cubic intermetallic LiMgPtPb (F-43m) by LAK -> formation energy -0.45 eV/atom